MgCdZn3O5 (Cm) by DFT-PBEsol => mixing energy relative to Mg2Zn3O5 and Cd2Zn3O5 in the Imm2 structure -1.271 meV atom⁻¹
palladium selenide Pd4Se (P-421c), (001)-oriented surface, 8.5 Å film by DFT (LDA) => density of states within about 0.2 eV of the Fermi energy 0.727 states/eV per atom
TaNbO2S2 (Cm) by DFT-PBE => density of states within about 0.2 eV of the Fermi energy 0.431 states/eV per atom
HfZrCN (R3m), neutral H interstitial, 28-atom cell by DFT-PBE => density of states within about 0.4 eV of the Fermi energy 0.230 states/eV per atom
intermetallic Li3Cd (Pm-3m) by DFT-PBE => ρ 2.973 g cm⁻³, avg. NN distance rNN 2.974 Å, lattice parameter a 4.206 Å, Li–neighbour distance averaged over the 12 closest atoms 2.974 Å, Cd–neighbour distance averaged over the 12 closest atoms 2.974 Å
HfTiSi4 (F222), (110) surface, 4.2 Å film by PET-MAD-S 1.6 (machine-learned potential) => surface energy 2.0 J/m2
h-BN-type magnesia, (10-10)-oriented surface, 9.1 Å film by RPBE (remark: doubtful: it includes the strain energy of another functional's geometry) => surface energy 0.9 J/m2; vs expt.: MgO (Fm-3m): mean surface energy = 1 J/m² (298 K)
NbN (niobium mononitride), thin (11-20)-oriented layer, about 9 Å thick, with Zr for the outermost Nb by DFT (LDA) => density of states within about 0.2 eV of the Fermi energy 0.550 states/eV per atom
ZnSiN2 (zinc silicon nitride) (R3m), (11-20)-oriented surface, 7.7 Å film by PW91 => E_vac − E_CBM 4.2 eV
molybdenum indium selenide Mo3InSe3 (P63/m), Ga on the In site, 1 in 4 by DFT (LDA) => lattice parameter a 8.524 Å, unit-cell parameter c 4.454 Å, average of the 12 shortest interatomic distances from the doping site 3.300 Å, atomic volume change ΔΩ/Ω0 -1.722 %
Li4SiGeO6 (Cm), (010)-oriented surface, 9.5 Å film by WC => E_vac − E_CBM 1.8 eV
ZrTiS2Se2 (P-3m1), neutral Se vacancy, 24-atom cell by PBE+D3(BJ) => average nearest-neighbor outward relaxation at the defect site 0.190 Å, greatest distance moved by any host atom 0.198 Å